Calculations on trivalent Si center back-bonded to two Si atoms and one O atom near the interface of Si(001)/SiO₂/HfO₂ (0.5 Å into the Si from interface 4, the lower (001) face of Si against SiO2, total charge 0, reaction: among the atoms of Si-H + HF, a step that breaks Si-H, O-H and Hf-F and forms Si-F, Hf-H and H-H) with DFT-r2SCAN (remark: one path at one site in one model; not checked against measurements) yield an energy of the final configuration relative to an isolated uncharged passivated centre and one HF molecule in vacuum of -1.56 eV and a reaction energy ΔEr with non-interacting reactants and non-interacting products of -1.36 eV.
With HISS, we obtain for an As• defect bonded to one each of Al, Ga and In near the Al₂O₃/In₀.₅Ga₀.₅As(001) (As-terminated) interface (1.0 Å into the In0.5Ga0.5As from interface 2, the lower As-terminated (001) face of In0.5Ga0.5As against Al2O3, total charge 0, reaction: As-H + HF → As-F + H2) (remark: one path at one site in one model; an end point may not be fully relaxed; not checked against measurements) an energy of the final configuration relative to an isolated uncharged passivated centre and one HF molecule in vacuum of 1.04 eV and a reaction energy ΔEr with non-interacting reactants and non-interacting products of 0.54 eV.